compound & symmetry & case & method & remark & 300 K lattice-scattering resistivity in the basal plane [μΩ cm] & phonon-limited resistivity along the c axis at 300 K [μΩ cm] & EPC constant λ & 300 K electron mean free path [nm] \\
\hline
Ta3V3N4 & P4mm & - & r2SCAN & - & 21.68 & 67.12 & 0.450 & 5.034 \\
TaW$_{3}$Mo$_{3}$Al & No. 146 & - & r2SCAN & - & 53.68 & 53.61 & 0.976 & 2.245 \\
CuAuSn & No. 107 & - & r2SCAN & - & 14.26 & 18.83 & 0.682 & 7.363 \\
MgGa3 & I4/mmm & - & r2SCAN & - & 12.45 & 13.11 & 1.120 & 6.210 \\
TiCo2ZnGe2 & P-3m1 & on the lattice of ScCo2ZnGe2 & PBEsol & - & 47.40 & 46.56 & 0.459 & 3.445 \\
TiPtAl5 & P4/mmm & - & r2SCAN & - & 20.96 & 38.33 & 0.414 & 6.646 \\
Zr$_{2}$GaC & No. 194 & - & r2SCAN & doubtful & 21.34 & 117.1 & 0.403 & 7.095 \\
TiPdP & No. 189 & on the lattice of ScPdP & r2SCAN & doubtful & 328.9 & 301.6 & 1.375 & 0.760 \\